DFT results

zinc-blende ZnO by PET-OMat-S (machine-learned potential) => energy relative to wurtzite 4.99 meV/atom
BeO (space group P42/mnm) by PET-OMat-S (machine-learned potential) => energy relative to wurtzite 8.56 meV/atom
hexagonal silicon carbide (space group P6₃/mmc) by GFN1-xTB (tight binding) => energy relative to wurtzite 827.2 meV/atom
zinc-blende cadmium sulphide (space group F-43m) by DFT-PBE => energy relative to wurtzite 1.10 meV/atom
CdSe (space group P63/mmc) by AM05 (remark: doubtful: it includes the strain energy of another functional's geometry) => energy relative to wurtzite 153.8 meV/atom